Calculations on Al5GaNP3As2 [Pm] with HSE yield a calculated Eg of 0.86 eV.
With LDA, we obtain for Pd4Au5 [I4/mmm] a calculated Eg of 0.00 eV.
With rVV10, we obtain for C2H8ClNOGe [P-1] (constrained to the C2H8ClNOSi lattice) a calculated Eg of 3.61 eV.
Calculations on Nb3MoRu2 [P4/mmm] (-1% (001) biaxial strain) with GGA-PBEsol yield a calculated Eg of 0.00 eV.
With HSE, we obtain for BaCa2InO4F [I4/mcm] a calculated Eg of 4.84 eV.
With vdW-DF3-opt1, we obtain for Ca2GaO3Br [P4/nmm] (at a pressure of 9 GPa) a calculated Eg of 3.35 eV.
With GGA-PBEsol, we obtain for CrMo2SiN2 [P4mm] a calculated Eg of 0.00 eV.
With GW (G0W0 from HSE06), we obtain for Zn2Sb2O7 [C2/m] (-1.2% axial strain in the [001] direction) a calculated Eg of 4.36 eV.